Simulation summary

We ran HSE on Re_In in CuAu-ordered CuInS2 (P-4m2) (1 of 8 replaced) and found that its calculated HOMO-LUMO energy gap ΔEHL is 0.735 eV.
We ran N12 on La2IrPd (P21/m) (remark: doubtful: it includes the strain energy of another functional's geometry) and found that its formation energy from the elements is -0.72 eV atom⁻¹.
We ran PBEsol+DMFT on BaRh2Zn2 (I4/mmm) and found that its largest lasting magnetic moment of any d shell in the paramagnetic regime is 0.043 Bohr magnetons and its maximum equal-time d-shell moment is 0.985 Bohr magnetons.
We ran mTASK on LiAlPb2O6 (R3) and found that its calculated width of the largest electronic gap close to EF is 1.722 eV and its calculated HOMO-LUMO energy gap ΔEHL is 1.722 eV.
When Vac_Ba^{0} (5-fold site) in Ba4Ag2Ga (R-3m) (cell size N_atoms = 28) is calculated with r²SCAN, the avg. 1NN radial relaxation around the defect (+ outward, − inward) is 0.210 Å and the max. displacement of host atoms is 0.249 Å.
When Vac_O^{0} (site 5 of 5) in TaNbO5 (Cc) (cell size N_atoms = 28) is calculated with HSE (remark: doubtful: two programs disagree under PBEsol), the calculated width of the largest electronic gap close to EF is 2.650 eV and the total magnetic moment per cell is 2 Bohr magnetons.
We ran r²SCAN on Ag_Cd (next to 1 S and 3 Te) in MgCdSTe (R3m) (1 of 8 replaced) and found that its a is 4.298 Å, its unit-cell parameter c is 43.05 Å, its average distance from the dopant site to its 4 nearest neighbors is 2.679 Å and its per-atom volume change ΔV/V0 is -1.008 %.
We ran PET-MAD-S 1.6 (machine-learned potential) on Sc4As2SbSe (P2/m) and found that its volume per atom is 21.8 Å3/atom.
We ran HSE on Y4Ru4Ga (C2/m) and found that its calculated energy gap is 0.00 eV.
When a film with its surfaces parallel to the (110) planes of MnAu8Cu2 (~8 Å thick, indexed on the ordered crystal's axes, outermost Au replaced by Ag) is calculated with PBEsol+DMFT, the largest lasting magnetic moment of any d shell in the paramagnetic regime is 3.939 Bohr magnetons and the maximum equal-time d-shell moment is 4.010 Bohr magnetons.
When Vac_As^{0} (site 1 of 6) in InGaAl4As6 (Cm) (cell size N_atoms = 36) is calculated with HISS, the calculated width of the largest electronic gap close to EF is 0.798 eV, the calculated HOMO-LUMO energy gap ΔEHL is 0.683 eV, the total magnetic moment per cell is 1 Bohr magnetons and the largest atomic spin magnetic moment is 0.196 Bohr magnetons.
When Nb2Pt3 (Immm) is calculated with PET-MAD-S 1.6 (machine-learned potential), the volume per atom is 16.1 Å3/atom.
We ran GGA-PBEsol on Pb substituting for Ru in RuB (P-6m2) (1 in 18) and found that its DOS near EF (about ±0.4 eV) is 0.325 states/eV per atom.
We ran HSE on Hf2NiSi2 (P4/mbm) and found that its Debye temperature ΘD from the average sound velocity is 423.5 K.
When a (010)-oriented Be2HgZnSe4 surface (Cm) (film thickness 9.7 Å) is calculated with CHGNet 0.3.0 (machine-learned potential), the surface energy is 0.16 J m⁻².
When Cu8AgPd5In6Sn4 (Pm) is calculated with HSE (remark: doubtful: it includes the strain energy of another functional's geometry), the formation energy from the elements is -0.09 eV atom⁻¹.